According to r²SCAN, Cu$_2$S$_3$SeSiSr (P1) (+1.6% biaxial (001) strain at constant perpendicular cell length) has a lowest zone-center optical phonon frequency (negative if imaginary) of 49.82 cm⁻¹, an ε$_∞$ (isotropic average) of 5.866 and a directionally averaged long-wavelength refractive index of 2.422.

Measurements on BaO3Sn (Pm-3m) find a band gap of 3.1 eV (perovskite). According to sX-LDA, cubic perovskite BaO$_3$Sn has a theoretical band gap E$_g$ of 3.13 eV.

At the r²SCAN+D3(BJ) level, HfZr4S3Se7 (P3m1) (+2% uniaxial strain along [11-20]) shows an energy difference ΔE with respect to the unstrained lattice of 3.551 meV atom⁻¹ and a stress along the uniaxial loading direction (positive for tension) of 2.275 GPa.

According to non-SCC DFTB (tight binding), O$_2$Si (C222$_1$) (+4.5% [001] uniaxial strain, lateral dimensions fixed) (remark: doubtful: the cell's symmetry or starting geometry may have kept it from a lower structure) has an energy difference ΔE with respect to the unstrained lattice of 7.151 meV atom⁻¹ and a stress along the uniaxial loading direction (positive for tension) of 0.587 GPa.

According to EAM (force field), Au$_3$MgTi$_2$ (P4/mmm) (remark: doubtful: it relaxed to a cell whose proportions differ from the given one's by over 8%) has a lowest zone-center optical phonon frequency (negative if imaginary) of 40.17 cm⁻¹.

According to MS-B86bl, Ti3Ga (Pm-3n) has a D(E) averaged from about 0.2 eV below to about 0.2 eV above E$_F$ of 1.222 states/eV per atom.

At the r²SCAN level, BaCuGa$_2$Zn (I$\bar{4}$m2) shows a D(E) averaged from about 0.2 eV below to about 0.2 eV above E$_F$ of 0.592 states/eV per atom, a direction-averaged ω$_p$ of 4.747 eV, a Drude plasma frequency for light polarized in the basal plane of 4.684 eV, a Drude ħω_p (c-axis component) of 4.869 eV, a ⟨ρλ⟩ (orientational average) of 14.17 10⁻¹⁶ Ω m² and a resistivity–mean free path product in the basal plane of 13.22 10⁻¹⁶ Ω m².

At the N12 level, AlInP$_2$ (P3m1) shows an atomic volume of 22.2 Å³/atom.